* AsBiGa2 in I-42d, cell parameters taken from Al2AsBi: PET-MAD-S 1.6 (machine-learned potential) (remark: without LO-TO splitting) highest zone-center phonon 241 cm-1
* IrRbTe2 in P63/mmc: r2SCAN (remark: without LO-TO splitting) highest zone-center phonon 175 cm-1
* GaN2Y in P2/m: HSE06 (remark: without LO-TO splitting) highest zone-center phonon 738 cm-1
* Hf2Se4Te2W in P3m1: r2SCAN+rVV10 (remark: without LO-TO splitting) highest zone-center phonon 236 cm-1
* F8SiSr2 in C2/m, +3% uniaxial deformation along [001], cell otherwise fixed: SevenNet-l3i5 (machine-learned potential) (remark: without LO-TO splitting) highest zone-center phonon 776 cm-1
* GeSe2Zn in P3m1: rev-vdW-DF2 (remark: without LO-TO splitting) highest zone-center phonon 217 cm-1
* C2N3Nb6O in Cm, +2.4% equibiaxial strain in (001), other strain components zero: r2SCAN (remark: without LO-TO splitting) highest zone-center phonon 666 cm-1
* F2Mn2OSr2Te2 in I4/mmm, uniaxial strain ε = -1% along [110]: HSE06 (remark: without LO-TO splitting) highest zone-center phonon 373 cm-1
* As4CdGa2Ge in I-42m: PBEsol (remark: without LO-TO splitting) highest zone-center phonon 265 cm-1
* As2CsHg2Rb in P-3m1: r2SCAN (remark: without LO-TO splitting) highest zone-center phonon 142 cm-1
* NaPdO6Br in P312: r2SCAN+D3(BJ)-ATM (remark: without LO-TO splitting) highest zone-center phonon 672 cm-1
* Hf2SnSe6 in P-3m1, +1% biaxial strain in the (0001) plane: PET-MAD-S 1.6+D3(BJ) (machine-learned potential) (remark: without LO-TO splitting) highest zone-center phonon 263 cm-1
* Ag3Pt4Zn in I4/mmm: PET-OMAD-S (machine-learned potential) (remark: without LO-TO splitting) highest zone-center phonon 207 cm-1
* ordered Sn0.5Ge0.25Si0.25 in C2, uniaxial strain ε = +2.4% along [100]: PBEsol (remark: without LO-TO splitting) highest zone-center phonon 418 cm-1
* Al3PAs2 in Imm2: PBEsol (remark: without LO-TO splitting) highest zone-center phonon 417 cm-1
* WTi2ZrC4 in R3m: MACE-MPA-0 (machine-learned potential) (remark: without LO-TO splitting) highest zone-center phonon 676 cm-1